{"formula": "Cl_O in amorphous In-Ga-Zn-O (In:Ga:Zn = 3:1:1)", "case": "O site originally coordinated by three Zn (1.96, 2.06, 2.14 Å) and one In (2.08 Å)", "xc": "HSE06 hybrid DFT", "remark": "a learned potential made the glass; not checked against measurements; one site in one model", "Fermi level, counted upwards from the conduction band minimum, at which the ion takes two electrons and parts into a neutral O vacancy and a distant ion (charge +1) [eV]": 0.80}
{"formula": "Cl on O's site in amorphous InGaZnO4 of low density (4.75 g/cm³)", "case": "mean over sites", "xc": "HISS", "remark": "a learned potential made the glass; not checked against measurements; the sites that gave a value needn't be typical", "Fermi level, counted upwards from the conduction band minimum, at which the ion takes two electrons and parts into a neutral O vacancy and a distant ion (charge +1) [eV]": -0.22}